{"compound": "CoBC", "space_group": "P-6m2, hexagonal", "system": "at 3 GPa", "method": "SCAN", "density of states within about 0.2 eV of the Fermi level [states/eV per atom]": 0.327, "mean Fermi velocity [10⁵ m/s]": 3.484, "spin polarisation near the Fermi level [%]": -73.80, "largest spin moment on one atom [μB]": 1.755}
{"compound": "MoNbTi2C4", "space_group": "P2/m, monoclinic", "system": "on the lattice of Ti2HfMoC4", "method": "LAK", "density of states within about 0.2 eV of the Fermi level [states/eV per atom]": 0.368}
{"compound": "AlInAsSb", "space_group": "P3m1, trigonal", "system": "-3% uniaxial strain along [11-20], other dimensions held", "method": "DFT (r2SCAN)", "density of states within about 0.2 eV of the Fermi level [states/eV per atom]": 0.015}
{"compound": "RePbSe4", "space_group": "P3m1, trigonal", "system": "at 0.5 GPa", "method": "rev-vdW-DF2", "density of states within about 0.2 eV of the Fermi level [states/eV per atom]": 0.761, "spin polarisation near the Fermi level [%]": 14.85, "largest spin moment on one atom [μB]": 0.754}
{"compound": "MnRuLa2O6", "space_group": "Fm-3m, cubic", "method": "TPSS", "density of states within about 0.2 eV of the Fermi level [states/eV per atom]": 0.257, "spin polarisation near the Fermi level [%]": -29.71, "largest spin moment on one atom [μB]": 2.549}
{"compound": "GaBPAs", "space_group": "P3m1, trigonal", "method": "DFT (LDA)", "density of states within about 0.2 eV of the Fermi level [states/eV per atom]": 0.124}
{"compound": "layered MoLiO2", "space_group": "R-3m, rhombohedral", "method": "LAK", "density of states within about 0.2 eV of the Fermi level [states/eV per atom]": 0.247, "mean Fermi velocity [10⁵ m/s]": 6.731}
{"compound": "NiPtGe", "space_group": "Pm, monoclinic", "system": "+2% uniaxial strain along [001], other dimensions held", "method": "DFT-PBEsol", "density of states within about 0.2 eV of the Fermi level [states/eV per atom]": 0.277, "energy relative to the unstrained cell [meV/atom]": 4.238, "uniaxial stress, positive in tension [GPa]": 5.043}
{"compound": "ZrMoN2", "space_group": "P-3m1", "system": "-3% biaxial strain in the (0001) plane", "method": "DFT-PBE", "density of states within about 0.2 eV of the Fermi level [states/eV per atom]": 0.274, "energy relative to the unstrained cell [meV/atom]": 36.08, "mean in-plane stress, positive in tension [GPa]": -18.24}
{"compound": "SrCaAl4Si4", "space_group": "P2/m", "system": "-2% biaxial strain in the (001) plane", "method": "revTPSS", "remark": "doubtful", "density of states within about 0.2 eV of the Fermi level [states/eV per atom]": 0.105}
{"compound": "MoTaS4", "space_group": "P-6m2, hexagonal", "system": "+0.75% biaxial strain in the (0001) plane", "method": "rev-vdW-DF2", "density of states within about 0.2 eV of the Fermi level [states/eV per atom]": 0.399}
{"compound": "Zr2S2SeTe", "space_group": "P3m1, trigonal", "method": "DFT (LDA)", "density of states within about 0.2 eV of the Fermi level [states/eV per atom]": 0.200}